Compound	Symmetry	Method	Result
YB$_{12}$	Fm$\bar{3}$m	DFT-r2SCAN	spectral width of the transparent region above the lowest plasmon frequency 0.00 eV; width of the spectral range with hyperbolic behavior 0.00 eV; chroma C* 5; L* value 64; CIE a* -2; b* -5
α-CrSr$_{2}$O$_{4}$	I4/mmm	DFT-r2SCAN	spectral width of the transparent region above the lowest plasmon frequency 0.26 eV; chroma C* 9; L* value 50; CIE a* -5; b* 8; minimum ħω_p over polarizations 0.10 eV
Ag$_{2}$NaTe$_{2}$	P$\bar{3}$m1	DFT-r2SCAN	spectral width of the transparent region above the lowest plasmon frequency 0.00 eV; width of the spectral range with hyperbolic behavior 0.11 eV; chroma C* 20; L* value 39; CIE a* 5; b* -19
Hg$_{2}$Sr$_{3}$	P4/mbm	DFT-r2SCAN	spectral width of the transparent region above the lowest plasmon frequency 0.00 eV; width of the spectral range with hyperbolic behavior 0.00 eV; chroma C* 6; L* value 87; CIE a* 2; b* -5
Al$_{3}$Zr$_{3}$C$_{5}$	P6$_{3}$/mmc	DFT-r2SCAN	spectral width of the transparent region above the lowest plasmon frequency 0.14 eV; width of the spectral range with hyperbolic behavior 0.73 eV; chroma C* 9; L* value 59.3; CIE a* 6; b* -7
V$_{4}$RbO$_{10}$	C2/m	DFT-r2SCAN	spectral width of the transparent region above the lowest plasmon frequency 0.19 eV; width of the spectral range with hyperbolic behavior 0.26 eV; chroma C* 6; L* value 46; CIE a* -2; b* -5
CuZr4S8	F-43m	DFT-r2SCAN	spectral width of the transparent region above the lowest plasmon frequency 0.32 eV; width of the spectral range with hyperbolic behavior 0.00 eV; chroma C* 8; L* value 66.8; CIE a* 2; b* 7